{"compound": "Ir(hfac)(CO)2 adsorbed on Ir(111) precovered with 11.2 Al per nm²", "system": "1.61 nm² cell, hfac: hexafluoroacetylacetonate", "method": "rev-vdW-DF2", "remark": "this method missed its lab check on clean surfaces; the surface itself rearranges; it may split as it lands; the search may have missed a lower arrangement of the layer; it binds differently on the clean surface", "change in adsorption energy from the clean surface (positive if weaker) [eV]": -2.89}
{"compound": "α-quartz SiO2", "space_group": "No. 154", "system": "C–Hf complex (CSi–HfSi), lowest formation energy configuration for each q", "method": "DD-r²SCAN", "remark": "the supercell may bias an open shell's anisotropy; not checked against measurements", "lowest principal value of the elastic dipole (positive if it expands the crystal) (charge +1, Fermi level at the valence band top) [eV]": 0.0, "middle principal value of the elastic dipole (positive if it expands the crystal) (charge +1, Fermi level at the valence band top) [eV]": 2.7, "highest principal value of the elastic dipole (positive if it expands the crystal) (charge +1, Fermi level at the valence band top) [eV]": 6.3}
{"compound": "Al2Au", "space_group": "No. 225", "system": "Ga incorporated on the Al sublattice (GaAl)", "method": "PBEsol on r²SCAN geometries", "remark": "not checked against measurements", "solution energy (against bulk Ga and bulk Al) [eV]": 0.33}
{"compound": "monoclinic ZrO2", "system": "N in an interstitial position (N_{i}), total magnetization (μB): 0 for q = -1, 1 for q = -2", "method": "r2SCAN", "remark": "one charge is never the lowest (negative U); this method missed its lab check", "transition level above valence band (-1/-2) [eV]": 3.59, "transition level below conduction band (-1/-2) [eV]": 0.56}
{"compound": "o-HfO2", "space_group": "No. 29", "system": "Ta–Y complex (TaHf–YHf), charge -1, spin 1/2, about C1 symmetry, nucleus: Y with 7 O at 2.19 to 2.35 Å, part of the defect, 3.7 Å from the atom with the most spin", "method": "r²SCAN on HSE06 geometries", "remark": "the electron may be partly the host's own", "net spin on the atom (in its Voronoi cell) [electrons]": 0.001}
{"compound": "Cu2O", "space_group": "Pn-3m", "system": "Cl on O's site next to Cl on O's site, in its lowest form at each charge", "method": "DD-r²SCAN", "remark": "not checked against measurements", "transition level above valence band (+1/0) [eV]": 0.45, "pressure coefficient of the transition level's height above the valence band (+1/0) [meV/GPa]": -111, "pressure coefficient of the transition level's depth below the conduction band (+1/0) [meV/GPa]": 132}
{"compound": "O-covered Mo(110) (0.50 ML, threefold sites, 2×1)", "system": "Hf atom (bonded to 10 C and 2 Cl, and to O of the surface) of intact adsorbed HfCp2Cl2, adsorbed at an areal density of 0.89/nm²", "method": "r²SCAN+rVV10", "shortest bond length Hf-C [Å]": 2.48, "longest bond length Hf-C [Å]": 2.55, "shortest bond length Hf-Cl [Å]": 2.64, "longest bond length Hf-Cl [Å]": 2.78, "bond length Hf-O (to the surface) [Å]": 2.15, "height above the adsorbate-free surface's top heavy atom [Å]": 2.3}
{"compound": "w-Zn0.67Mg0.33O with 4.17% Si and 4.17% compensating vacancies on the cation sublattice", "system": "zero external stress, single Zn28Mg16Si2O48 SQS cell, lowest-lying free (unconstrained) switching path found, 48-f.u. cell", "method": "r²SCAN+rVV10", "volume per cation site (at the transition state) [Å³]": 23.47, "c/a ratio (at the transition state)": 1.570, "calculated band gap (at the transition state) [eV]": 1.8}